Simulation summary

Task: estimate the rev-vdW-DF2 result for the reaction Hf(HN(CH3)2)(N(CH3)2)2CpN* → Hf(N(CH3)2)2CpN* + HN(CH3)2* on Hf/N-terminated HfN(100) (remark: this method puts whole depositions too far uphill).
Answer: reaction energy (each species adsorbed separately) -0.38 eV

Task: estimate the PBEsol on HSE06 geometries result for the As_{Si}-Cl_{C} associate in 4H-silicon carbide (P6₃mc, No. 186) (4H polytype, charge +1, spin 1/2, on the hexagonal site of C and the hexagonal site of Si, about Cs symmetry, nucleus: Si with 4 C at 1.89 to 1.90 Å, 2.65 Å from the atom with the most spin) (remark: the isotropic part lacks core polarization).
Answer: isotropic ²⁹Si hyperfine coupling a -0.88 MHz and axial ²⁹Si hyperfine coupling b (A∥ = a + 2b) -1.47 MHz

Task: estimate the r2SCAN+rVV10//rev-vdW-DF2 result for COOH adsorbed on Rh(211) precovered with 2.8 CH2CHCH2 per nm² (1.07 nm² cell) (remark: the same calculation in rev-vdW-DF2 missed its lab check on clean surfaces; the slab's lower magnetic state isn't used).
Answer: formation energy (against H2O(g), CH4(g) and H2(g)) 1.24 eV and change in adsorption energy from the clean surface (positive if weaker) 0.18 eV

Task: estimate the HSE06 on r2SCAN geometries result for an O atom (bonded to 3 Ga; 3.67 Å from the defect) at interstitial H (charge +1; as a hydroxyl; nearest metals Ga at 2.5 Å, Ga at 2.5 Å, Ga at 2.7 Å, Ga at 2.9 Å and Ga at 3.1 Å) in Ga₂O₃ in the amorphous phase (remark: such values missed their lab check; a learned potential made the glass).
Answer: quadrupole coupling C_Q of ¹⁷O 6.00 MHz